At the DFT-r2SCAN level, KBrCl6 (C2/m, no. 12) (+1.5% shear strain between [100] and [010]) shows an energy relative to the unstrained structure of 0.054 meV atom⁻¹ and a shear stress σ_s of 0.032 GPa.
According to PET-MAD-S 1.6 (machine-learned potential), NbSi2O6 (P-31m) (+1.5% uniaxial strain along [0001], other dimensions held) has an energy relative to the unstrained structure of 2.543 meV atom⁻¹ and a longitudinal stress in uniaxial tension (+) or compression (−) of 5.787 GPa.